DFT results

At the DFT (r2SCAN) level, CrNb4S8 in P6_3/mmc, no. 194 shows a compression modulus of 84 GPa.

According to r²SCAN+rVV10, berndtite (SnS2) in P-3m1, no. 164 has a compression modulus of 36 GPa. Measurements on it find a bulk modulus of 27.9 GPa.

According to DFT (r2SCAN), BaNiAl9 in P63/mmc has a compression modulus of 74 GPa.

According to r²SCAN+U+rVV10, WF5 in C2/c has a compression modulus of 24 GPa.

At the DFT (r2SCAN) level, Ta2NiP in P21/m shows a compression modulus of 249 GPa.

At the DFT (r2SCAN) level, CaScSn in P4/nmm shows a compression modulus of 47 GPa.

At the DFT (r2SCAN) level, Yb8Si11 in Imm2, no. 44 shows a compression modulus of 66 GPa.

At the DFT (r2SCAN) level, Sr2Ca3Ag2 in C2/m, no. 12 shows a compression modulus of 22 GPa.

At the r²SCAN+U level, NH4FeBP2O8(OH) in P21/c shows a compression modulus of 45 GPa.

At the DFT (r2SCAN) level, V2MnPd9 in P4/mmm, no. 123 shows a compression modulus of 174 GPa.

At the DFT (r2SCAN) level, Ca2InGe in P2_1/m, no. 11 shows a compression modulus of 43 GPa.

According to DFT (r2SCAN), Hf2IrB2 in P4/mbm, no. 127 has a compression modulus of 245 GPa.

According to DFT (r2SCAN), Mg4In5Sn2 in P2/m has a compression modulus of 45 GPa.

According to DFT (r2SCAN), YMg2Ni9 in R-3m, no. 166 has a compression modulus of 148 GPa.

According to DFT (r2SCAN), Lu2CoB6 in Pbam, no. 55 has a compression modulus of 195 GPa.

According to DFT (r2SCAN), Zn13Al3 in Amm2, no. 38 has a compression modulus of 83 GPa.